Computed values

formula, case, functional, Al–Br distance (bond formed in the reaction) [Å], aluminum-bromine bond order from Mayer analysis for the bond that the reaction forms
transition state of the gas-phase ligand exchange NbBr5 + Al(N(CH3)2)3 → Nb(N(CH3)2)Br4 + Al(N(CH3)2)2Br, step 2 of 2 on the singlet surface, ωB97X-D3(BJ), 2.38, 0.63